Simulation summary

Mo–O bond cleavage in MoO₂(OH)-OMoO₂OH (a cluster model of MoO₃) by HF₂⁻ in aqueous solution, microsolvated by 4 extra waters, 1 mol/L etchant, metal binds the entering ligand first by ωB97M-V/SMD//B3LYP-D4 (remark: this method missed its lab check; includes the metal's uptake of water; the metal may hold too few waters; forms with a further bridge, which can be much lower, were left out) => Gibbs energy of the third intermediate relative to the separated reactants (with the bond whole and a new group other than water on the metal, 25 °C) -36.4 kJ/mol, Gibbs energy of the fourth transition state relative to the separated reactants (Mo-O breaks, 25 °C) -15.1 kJ/mol, Gibbs energy of the product complex relative to the separated reactants (25 °C) -43.5 kJ/mol
non-crystalline In-Zn oxide of metal composition In:Zn = 1:3, O atom (bonded to 1 In and 3 Zn; 3.40 Å from the defect) at interstitial H (charge -1; as H on metal; nearest metals In at 1.8 Å, Zn at 2.5 Å, Zn at 2.6 Å, Zn at 2.7 Å and Zn at 3.2 Å) by LAK on r2SCAN geometries (remark: such values missed their lab check; a learned potential made the glass; usually not the lowest form at this charge) => quadrupole coupling C_Q of ¹⁷O 2.26 MHz
CH₂NH* dissociation into CH₂* and NH* on the Al/Ru-terminated RuAl(110) surface by RPBE//rev-vdW-DF2 => activation barrier from the adsorbed reactant 1.16 eV, energy of the transition state relative to the gas-phase reactant 0.12 eV
aqueous-phase reaction of H₂O₂ with the titanium silicate model cluster TiF₃–OSi(OH)₃ that breaks the Ti–O bond but preserves the O–O bond, 3 additional explicit waters, etchant concentration 1 mol L⁻¹, via initial coordination of the entering ligand to the metal, not the lowest route located by ωB97M-V/C-PCM//B3LYP-D4 (remark: this method missed its lab check; the metal has fewer neighbors than in many solids, so may react far more easily than its film; the metal may hold too few waters; ωB97M-V's barriers on metals are below measured ones; forms with a further bridge, which can be much lower, were left out) => Gibbs energy barrier at 25 °C (largest rise from the reactants or any minimum reached first) 47.0 kJ/mol
insertion reaction MoCl₅ + SiHCl → Mo(SiHCl₂)Cl₄ in the gas phase by ωB97X-D3(BJ) (remark: an atom bridges the metal and another atom in the product) => Hirshfeld charge on the Mo in the product 0.51 e, Hirshfeld charge on the Si in the product 0.23 e
amorphous In-Ga-Zn-O (In:Ga:Zn = 1:1:4), Zn atom (bonded to 4 O at 1.93 to 2.09 Å) (the higher in coupling of 2 such), non-defective cell, melt-quench realization 6 by LAK on r2SCAN geometries (remark: such values missed their lab check; a learned potential made the glass) => quadrupole coupling C_Q of ⁶⁷Zn 16.5 MHz
bixbyite Y₂O₃, V(Y)–Hᵢ pair, charge state -2, C1 symmetry by PBEsol at r2SCAN's lattice => bond length H-O (at the defect) 0.988 Å, distance H···O (to the nearest acceptor that the defect's H faces) 2.252 Å
amorphous In-Ga-Zn-O (In:Ga:Zn = 1:3:2), O atom (neighbours Ga at 1.93 Å (which has 4 O), Zn at 2.02 Å (4 O), Zn at 2.02 Å (4 O), In at 2.11 Å (4 O); 3.98 Å from the defect) at an O vacancy (charge 0; the missing O was bonded to 1 In, 2 Ga and 1 Zn; nearest metals In at 1.6 Å, Ga at 2.0 Å, Zn at 2.1 Å, Ga at 2.2 Å and Zn at 3.6 Å), 1 eV broadening, energies calibrated against the measured ZnO peak by LAK with a full core hole on r2SCAN geometries (remark: not checked against measurements; a learned potential made the glass) => peak cross-section of the O K-edge absorption (1st of 4 peaks) 0.89 Mb, peak cross-section of the O K-edge absorption (2nd of 4 peaks) 1.02 Mb, peak cross-section of the O K-edge absorption (3rd of 4 peaks) 0.67 Mb, peak cross-section of the O K-edge absorption (4th of 4 peaks) 0.53 Mb